{"compound": "MgCd2CoO4", "space_group": "P3m1", "method": "MACE-MPA-0 (machine-learned potential)", "remark": "not the ground state", "shear modulus (Hill average) [GPa]": 26.31, "Young's modulus (Hill average) [GPa]": 72.61, "elastic constant C11 [GPa]": 136.9, "elastic constant C12 [GPa]": 78.81, "elastic constant C13 [GPa]": 76.25, "elastic constant C33 [GPa]": 174.8}
{"compound": "Cd2SnGeO6", "space_group": "R3", "method": "LDA", "energy of formation [eV per atom]": -1.75}